At the r2SCAN+rVV10 level, the etch reaction LaCl3(s) + 3 HNMe2(g) → La(NMe2)3(g) + 3 HCl(g) of bulk LaCl₃ crystal (space group P63/m) shows an overall reaction energy, normalised to the number of atoms removed of 7.91 eV.
At the r2SCAN on HSE06 geometries level, the carbon–vacancy pair (CGe–VGe) in diamond-cubic Ge (at the measured lattice, charge -1, spin 1/2, about Cs symmetry, nucleus: Ge with 1 C at 1.99 Å and 3 Ge at 2.48 to 2.51 Å, 1.99 Å from the atom with the most spin, mean of 3 alike) (remark: sensitive to the k-mesh) shows a N↑ − N↓ in the atom's Voronoi cell of -0.015 electrons.
At the r2SCAN level, the carbon-phosphorus pair (CO–PSi) in quartz (SiO₂) (space group P3₂21) (total magnetic moment 2 μB for q = +1 and 1 μB for q = 0) (remark: from an extrapolated curve; such barriers missed their lab check, and real ones can be far lower) shows a classical barrier for electron capture at charge state +1 (configuration-coordinate diagram) of 1.53 eV.
According to HISS, oxygen-site sulfur (SO) in HfZrO₄ (space group Pc) (at an O site coordinated by 2 Hf and 2 Zr (mean distance 2.19 Å), magnetic moment 0 μB in charge state +6 and 1 μB in charge state +5) (remark: it has rearranged away from the named sites; one charge is never the lowest (negative U); an unsure charge correction; a lower structure may be missing) has a generalised configuration coordinate offset ΔQ between the +6 and +5 charge states of 4.06 amu^½ Å and a largest shift in atomic position between the relaxed +6 and +5 charge states of 0.43 angstrom.
According to binary-encounter-Bethe (BEB) theory on G0W0 levels//ωB97X-D3(BJ), gaseous InCl3(PH3) (name: trichloro(phosphine)indium) (remark: not checked against measurements) has an ionization rate constant K_iz for Maxwellian electrons at T_e = 2 eV of 4.1e-16 m³/s, an ionization rate constant K_iz for Maxwellian electrons at T_e = 3 eV of 3.9e-15 m³/s, an ionization rate constant K_iz for Maxwellian electrons at T_e = 5 eV of 2.7e-14 m³/s and an ionization rate constant K_iz for Maxwellian electrons at T_e = 10 eV of 1.4e-13 m³/s.
At the r2SCAN ΔSCF on r2SCAN+rVV10 geometries level, a surface In atom (bonded to 5 O; 1.5 Å below the adsorbate-free surface's top heavy atom) beside the adsorbed product of the step O-Sn(NMe2)3* + H2O → O-Sn(NMe2)2(OH)* + HNMe2 (earlier: Sn(NMe2)4 binds at O-H and loses NMe2 as HNMe2) on hydroxylated bixbyite In2O3(111), with 3.4 bridging OH per nm² (coverage 0.56 per nm²) (remark: its lab check passed, but had no case like this; its calibration, in a metal, may not carry over; the product may have lower forms) shows an In 3d5/2 BE (vs. E_vac of the adsorbate-free surface, one-point calibration to experiment) of 448.68 eV.
At the HSE06 level, an interstitial molybdenum atom (Moᵢ) in wurtzite GaN (space group P6₃mc) (charge +2, spin 1, about Cs symmetry, nucleus: N with 4 Ga at 1.99 to 2.06 Å and 1 Mo at 2.25 Å, 2.25 Å from the atom with the most spin, mean of 2 alike) shows a smallest-magnitude principal value of the ¹⁴N hyperfine tensor of 0.16 MHz, a principal component of A(¹⁴N) with the second-largest magnitude of 0.57 MHz, a largest-magnitude principal component of the nitrogen-14 hyperfine interaction of 4.22 MHz and a core-polarization contribution to the ¹⁴N isotropic hyperfine coupling constant of -1.17 MHz.
According to r2SCAN, S on O's site next to interstitial H in monoclinic HfO2 (space group P21/c) (charge +3, on the O site with 3 Hf at 2.04 to 2.14 Å) (remark: such values missed their lab check) has an initial-state O 1s core-level binding energy shift relative to the pristine crystal for an atom 1.6 Å from the defect center of 1.96 eV, an initial-state O 1s core-level binding energy shift relative to the pristine crystal for an atom 2.1 Å from the defect center of 0.83 eV, an initial-state O 1s core-level binding energy shift relative to the pristine crystal for an atom 2.9 Å from the defect center of 2.97 eV, an initial-state O 1s core-level binding energy shift relative to the pristine crystal for an atom 3.0 Å from the defect center of 0.78 eV, an initial-state O 1s core-level binding energy shift relative to the pristine crystal for an atom 3.4 Å from the defect center of 0.86 eV and an initial-state O 1s core-level binding energy shift relative to the pristine crystal for an atom 3.5 Å from the defect center of 0.80 eV.
According to HSE06 on r2SCAN geometries, an In atom (bonded to 5 O and 1 H; to 5 O without the defect; 1.98 Å from the defect) at two interstitial H from a split H2 (charge 0; as one H on metal and a hydroxyl; the metals nearest to either H are Zn at 1.8 Å, In at 2.0 Å, Zn at 2.5 Å, In at 2.6 Å and In at 2.6 Å) in amorphous In-Zn mixed oxide with a molar In-to-Zn ratio of 2:1 (remark: such values missed their lab check, which had only other elements; a learned potential made the glass) has an indium-115 quadrupolar coupling C_Q of -142 MHz.
According to HSE06 (partly with r2SCAN force constants) + T-matrix and Boltzmann transport, Al-site Bi in α-Al2O3 (charge +2, no free-carrier scattering, 1e20 defects/cm³, averaged over directions) (remark: the same calculation in r2SCAN missed its lab check on dopants that give free carriers; the defect's scattering is probably a little low; may not be converged in the phonon mesh) has a phonon thermal conductivity at 300 K with defect-induced force-constant changes but no mass difference of 32.0 W/m-K.
At the HSE06-D3(BJ)//r2SCAN+rVV10 with a ωB97M-V cluster correction level, the etch step (*Si)(*SiH)2Si• + COF2(g) → (*Si)(*SiH)2SiF + COF(g) (the dangling bond taking F from COF2) on H-covered Si(110) with one adatom bound to each topmost Si (periodic slab with a lateral area of 1.25 nm²) (remark: r2SCAN+rVV10 missed its lab check on barriers; semilocal DFT tends to lower or remove radicals' barriers) shows an activation energy from the adsorbed state of 1.50 eV, an energy of the transition state with respect to the infinitely separated reactants of 1.33 eV, a reverse activation energy relative to the adsorbed products of 2.01 eV and an effective barrier (largest energy rise from an earlier to a later state along the pathway, including desorption) of 1.50 eV.
At the HSE06 level, an O vacancy with added N near the interface of GeO2 on Ge(001) (0.4 Å into the amorphous GeO2 from interface 1) (remark: one site in one model; one charge is only metastable; this method missed its lab check) shows a thermodynamic transition level ε(0/-1) relative to the Ge valence band maximum of -0.03 eV.
According to LAK on r2SCAN geometries, a Zn atom (bonded to 4 O at 1.92 to 2.03 Å) (the lower in coupling of 2 such) in amorphous In-Ga-Zn-O (In:Ga:Zn = 5:1:6) (quenched structure 6, no defects) (remark: such values missed their lab check; a learned potential made the glass) has a ⁶⁷Zn quadrupolar coupling constant C_Q of -20.5 MHz.
At the DD-RSH-CAM level, antimony-site iodine (ISb) in InSb-I (remark: this method missed its lab check) shows a most positive stable charge state of 2 e and a minimum stable charge state of 0.00 e.
At the ωB97M-V/SMD//B3LYP-D4 level, Si–O bond cleavage in Si(GeH₃)₃-OH (a cluster model of SiGe) by HF together with H₃O⁺ in aqueous solution (3 additional explicit water molecules, 1 M preassociated etchant, associative pathway) (remark: this method missed its lab check) shows a Gibbs free energy of the reactant complex relative to the separated reactants at 25 °C of 19.0 kJ/mol, a G_rel of the Si–F bond-forming, H-transfer transition state TS1 (25 °C, zero at separated reactants) of 37.1 kJ/mol, a ΔG(separated reactants → intermediate adduct) at 25 °C of 30.2 kJ/mol and a Gibbs free energy of the product complex relative to the separated reactants at 25 °C of 1.0 kJ/mol.
At the LAK on r2SCAN geometries level, a Ga atom (bonded to 4 O; 3.81 Å from the defect) at an O vacancy (charge +2; the missing O was bonded to 1 Ga and 2 Zn; nearest metals Zn at 2.1 Å, Zn at 2.3 Å, Ga at 2.9 Å, Zn at 3.1 Å and Zn at 3.2 Å) in amorphous In-Ga-Zn oxide (In:Ga:Zn = 1:1:4) (remark: such values missed their lab check; a learned potential made the glass) shows a ⁷¹Ga QCC (C_Q) of -13.1 MHz.
According to HSE06 on r2SCAN geometries, an O atom (bonded to 3 In and 1 Ga; 2.78 Å from the defect) at an O vacancy holding one H (charge +1; as H on metal; the missing O was bonded to 3 In; nearest metals In at 2.2 Å, In at 2.5 Å, In at 2.6 Å, In at 2.8 Å and Ga at 3.0 Å) in amorphous In-Ga mixed oxide with a molar In-to-Ga ratio of 3:1 (remark: such values missed their lab check; a learned potential made the glass) has a ¹⁷O QCC (C_Q) of 2.80 MHz.
At the PBEsol level, Li-Y codoped zincblende ZnO with 16.7% and 16.7% of the cations replaced, respectively (stress-free, Zn₃₂Li₈Y₈O₄₈ SQS supercell, one configuration) (remark: not checked against measurements) shows an energy relative to the wurtzite phase of 35.2 meV per formula unit.
According to binary-encounter-Bethe (BEB) theory on Hartree-Fock orbitals with an ωB97M-V threshold, gaseous Sb(OH)2 (name: dihydroxoantimony) (remark: this method missed its lab check) has a total electron-impact ionization cross section at the peak of 7.55 Å².
At the rev-vdW-DF2 level, gaseous Lu(C2H12B2N)3(thf) (C2H12B2N has SMILES [BH3-][N+]([BH3-])(C)C) (from the crystal, s.g. P21/c, 4 f.u./primitive cell) shows a lowest harmonic frequency of 34 cm⁻¹.
At the rev-vdW-DF2 level, the reaction HF* → F* + H* on Ru/Si-terminated CsCl-type RuSi(110) precovered with 14.4 F per nm² (0.97 nm² cell) (remark: this method missed its lab check on clean surfaces' barriers; the layer has a lower arrangement that the search missed; the surface itself rearranges; counts from the reactant's rearranged layer; the search may have missed a lower arrangement of the layer; may include a further rebuilding of the surface; the layer is metastable) shows an E_TS − E(gas-phase reactant) of 1.19 eV.
According to HSE06 ΔSCF on r2SCAN+rVV10 geometries, a surface As atom (bonded to 3 Ga, and to Al of the adsorbate; 0.2 Å below the adsorbate-free surface's top heavy atom) beside intact adsorbed AlMe2(OiPr) on pristine GaAs(110) (areal coverage of 0.74 per square nanometer) (remark: its lab check passed, but had no case like this; its calibration, in a metal, may not carry over) has an As 3d5/2 BE (vs. E_vac of the adsorbate-free surface, one-point calibration to experiment) of 45.87 eV.
According to r2SCAN, Mg-doped InSb (F-43m, 2.3×10²⁰ cm⁻³, 1.56% of In sites substituted) (periodically arranged neutral impurities, cell dimensions from r2SCAN+rVV10 for the undoped crystal, no spin-orbit interaction) (remark: not checked against measurements) has a free holes per dopant of 1.
At the r2SCAN+rVV10 level, the etch step (*N)2(*NH)Si(OH) + H2O(g) → (*N)2Si(OH)2···*NH2 (H2O adding across the Si-N back bond (to *NH)) on amorphous Si₃N₄ surface terminated with 4.3 NH₂ and 4.3 NH per nm² (the Si of the starting SiON₃ unit, with bonds of 1.64 Å to O and 1.71, 1.79, 1.86 Å to N, 1.16 nm² cell) (remark: one patch of a glass that a learned potential made; one site of one small amorphous model; the surface is metastable, as it has a lower form) shows a zero-point energy term in the adsorption energy of the pre-reaction complex of 0.11 eV.